{"compound": "Ti3CN2", "space_group": "#11", "method": "DFT (LDA)", "remark": "doubtful: it includes the strain energy of another functional's geometry", "formation energy [eV/atom]": -1.83}
{"compound": "AgCoAl", "space_group": "#107", "method": "DFT-PBEsol", "formation energy [eV/atom]": -0.10}
{"compound": "B2TaNbO8", "space_group": "I-4m2", "method": "optB86b-vdW", "remark": "doubtful: it includes the strain energy of another functional's geometry", "formation energy [eV/atom]": -2.87}
{"compound": "CdI2-type stannic selenide", "system": "atomically thin sheet, 1 layer", "method": "PET-OMAD-S (machine-learned potential)", "remark": "doubtful: it includes the strain energy of another functional's geometry", "formation energy [eV/atom]": -0.33}
{"compound": "ordered Sn0.5Ge0.5Se", "space_group": "#31", "method": "DFT (LDA)", "formation energy [eV/atom]": -0.32}
{"compound": "SnGe2", "space_group": "P3m1", "method": "DFT-PBE", "remark": "doubtful: it includes the strain energy of another functional's geometry", "formation energy [eV/atom]": 0.05}
{"compound": "molybdenum sulfoselenide (MoSeS)", "space_group": "#12", "system": "atomically thin sheet, 1 layer", "method": "r²SCAN+D3(BJ)", "formation energy [eV/atom]": -0.82}
{"compound": "ordered Ga0.8Al0.2P", "space_group": "#160", "method": "PET-MAD-S 1.6+D3(BJ) (machine-learned potential)", "formation energy [eV/atom]": -0.56}
{"compound": "HfGeSi4N8", "space_group": "#6", "method": "DFT-PBE", "remark": "doubtful: it includes the strain energy of another functional's geometry", "formation energy [eV/atom]": -0.87}
{"compound": "iron palladium (FePd)", "space_group": "#187", "method": "MACE-MPA-0 (machine-learned potential)", "formation energy [eV/atom]": 0.00}
{"compound": "ordered GaSb0.25As0.75", "space_group": "#215", "method": "PET-OMat-S (machine-learned potential)", "formation energy [eV/atom]": -0.26}
{"compound": "ordered InP0.6Sb0.4", "space_group": "#119", "method": "PBE+D3", "remark": "doubtful: it includes the strain energy of another functional's geometry", "formation energy [eV/atom]": -0.15}
{"compound": "ordered In0.5Ga0.5Te", "space_group": "#166", "method": "RPBE", "remark": "doubtful: it includes the strain energy of another functional's geometry", "formation energy [eV/atom]": -0.21}
{"compound": "ordered Na2Se0.5S2.5", "space_group": "#8", "method": "vdW-DF-cx", "formation energy [eV/atom]": -0.78}
{"compound": "LaMnRuSi2", "space_group": "#119", "method": "WC", "remark": "doubtful: it includes the strain energy of another functional's geometry", "formation energy [eV/atom]": -0.72}
{"compound": "Al3GaAs2Sb2", "space_group": "#156", "method": "DFT (LDA)", "formation energy [eV/atom]": -0.27}